Computed values

A surface Zn atom (bonded to 3 O, and to N of the adsorbate; 1.6 Å below the adsorbate-free surface's top heavy atom) beside reacted trisilylamine (split into H8NSi3 (on O and Zn) and H (on Ga)) on bare amorphous InGaZnO4 (coverage 0.86 per nm²) was studied in PBEsol ΔSCF on r²SCAN+rVV10 geometries (remark: its lab check passed, but had no case like this; one small patch, and a learned potential made the glass; other products may be lower), where its E_B(Zn 2p3/2) − E_B(substrate Zn 2p3/2) equals 0.31 eV.

An In atom (with a share of the trapped electrons; neighbours O at 2.07, 2.11, 2.26 and 2.33 Å; nearest metal In at 3.05 Å; 2.78 Å from the defect) at interstitial H (charge -1; as a hydroxyl; nearest metals Zn at 2.4 Å, Zn at 2.5 Å, In at 2.6 Å, In at 2.6 Å and In at 2.8 Å) in a-InZnO (In:Zn = 1:2) was studied in r2SCAN (remark: a learned potential made the glass; it may ionize in a larger cell; metals trap two of the electrons, and in HSE06 such forms are almost never as stable as charge +1; includes a lasting rearrangement of the glass), where its sphere-projected s population difference for the same atom (defective minus defect-free) equals 0.07.

Tetraisopropoxohafnium adsorbed on a full inhibitor layer of bis(dimethylamino)dimethylsilane (bound by SiMe2(NMe2)2 → SiC4H12N* + C2H6N*; 1.3 per nm²) on W (110), bare (1.48 nm² supercell) was studied in rev-vdW-DF2//r²SCAN+rVV10 (remark: not checked against measurements), where its molecular ΔE_ads (negative for binding) equals -0.82 eV.

Within CCSD(T)//ωB97X-D3(BJ), the gas-phase dissociative ionization e⁻ + MgCl(SH) → Mg(SH) + Cl⁺ + 2 e⁻ (remark: not checked against measurements) is found to have a 0 K thermochemical threshold energy of 17.68 eV.

The reaction GeH4 → GeH3* + H* (opening one of the surface's Si-Si bonds) on Si(110) surface with each topmost Si atom capped by one hydrogen atom (1.25 nm² supercell) was studied in rev-vdW-DF2//r²SCAN+rVV10 (remark: r2SCAN+rVV10 missed its lab check on barriers), where its activation barrier from the adsorbed state equals 2.40 eV and its transition-state level, with the zero of energy at the separated reactants equals 2.25 eV.

Within r²SCAN on r²SCAN+rVV10 geometries, a surface Si atom (bonded to 4 Ni, and to O of the adsorbate; level with the adsorbate-free surface's top heavy atom) beside intact adsorbed O2 on clean NiSi(010) (Pnma setting, b the shortest axis) (adsorption density 0.89 nm⁻²) (remark: the thin slab distorts; the surface is metastable, as it has a lower form; at best metastable, as a reacted form is lower) is found to have a Bader effective charge of silicon in the ground state of 1.12 e and a Bader charge on core-ionised Si, counting the hole's positive charge of 0.45 e.

Within PBE0-D3(BJ), gaseous [AlH2Cl]2 is found to have a r(M···M) between the two central atoms of 2.817 Å.

Within r2SCAN, the (As_Si + Mg_Si) complex in 4H-silicon carbide (P6₃mc) (4H polytype, charge +1, Cs symmetry, local vibrational mode: the highest of 4, mostly of atoms other than the defect's Mg, in a phonon gap) (remark: its lab check passed, but had no case like this) is found to have a harmonic isotopic frequency shift on replacing ²⁴Mg with ²⁶Mg at the defect's Mg site of -1.7 cm⁻¹ and a Δν_harm (¹²C→¹³C, one C at 2.07 Å from defect Mg) of -18.6 cm⁻¹.

Atomic sulfur adsorbed on the (111) surface of cubic copper (Cu) (Fm-3m) (unreconstructed stepped (332) slab, type-B close-packed step edge with a triangular microfacet, terraces 11.7 Å across, 7.6 Å of step per S atom) was studied in r²SCAN+rVV10 on rescaled PBEsol geometries (remark: not checked against measurements), where its energy gain on moving from the preferred terrace site to the preferred step site (positive if more stable at the step) equals 0.30 eV, its shift in step-edge energy per unit length for terrace-to-step transfer of sulfur equals -40 meV/Å, its log₁₀ of the step/terrace Boltzmann population ratio per site at 25 °C (lowest-energy site of each, dilute limit) equals 5.1, its log₁₀ of the step/terrace Boltzmann population ratio per site at 200 °C (lowest-energy site of each, dilute limit) equals 3.2 and its log₁₀ of the step/terrace Boltzmann population ratio per site at 400 °C (lowest-energy site of each, dilute limit) equals 2.2.

Within r2SCAN, polar orthorhombic (Pca21) HfO2 with Mg on 6.25% of the cation sites and compensating vacancies on 3.12% of the O sites (stress-free, one quasi-random Hf30Mg2O62 cell) (remark: not checked against measurements) is found to have a calculated bandgap (counting any defect levels) of 4.37 eV.

Within ωB97M-V//ωB97X-D3(BJ), gaseous GeMe3(NEt2) (name: (diethylamino)trimethylgermane) (remark: not checked against measurements) is found to have a vertical IP of 7.53 eV and an ionization energy (adiabatic) of 7.07 eV.

Within r2SCAN, GaAs (F-43m) with Te on 3.12% of the As sites (6.9×10²⁰ cm⁻³) (periodic array of neutral dopants, at the undoped r2SCAN lattice, no spin-orbit coupling) (remark: the same calculation in HSE06 missed its lab check) is found to have a calculated band gap change of the undoped host at the same electron concentration in a jellium background of -0.004 eV.